Simulation summary

Q: What does HSE06 give for TiNbGaAl (Pmmm, #47) ((100) plane strained biaxially by -2%)?
A: The average Fermi velocity is 6.658 10⁵ m/s, the strain-induced change in total energy is 7.500 meV atom⁻¹ and the mean biaxial stress (tension positive) is -3.734 GPa.

Task: estimate the PBEsol result for CoNiIr4 (P4/mmm).
Answer: net magnetic moment μ 0.20 μB/atom

Task: estimate the optB86b-vdW result for NiSc2S4 (C2/m, #12) (remark: not the ground state).
Answer: net magnetic moment μ 0.00 μB/atom

Task: estimate the PBEsol result for FrNa2AsS4 (I-42m, #121) ((100) plane strained biaxially by +0.75%).
Answer: strain-induced change in total energy 0.360 meV atom⁻¹ and mean biaxial stress (tension positive) 0.276 GPa

Q: What does SCAN give for Sn5PbSi4Ge2 (P1, #1) (remark: doubtful: it includes the strain energy of another functional's geometry)?
A: The ΔE_mix vs. Imm2 Sn3Si2Ge and Imm2 Pb3Si2Ge is 9.274 meV atom⁻¹.

Task: estimate the rVV10 result for GaAlSb2S6 (R3m, #160).
Answer: V/N 22.2 Å3/atom

Task: estimate the MS-PBEl result for Mg2Zn2CdO5 (Cm, #8).
Answer: orientationally averaged effective hole mass (harmonic average) 1.307 m_0 and ΔE_mix vs. Imm2 Mg2Zn3O5 and Imm2 Mg2Cd3O5 4.570 meV atom⁻¹

Task: estimate the HSE06 result for PdFeOTe (P4/nmm) (remark: doubtful: it relaxed to a cell whose proportions differ from the given one's by over 8%).
Answer: bulk modulus K 73 GPa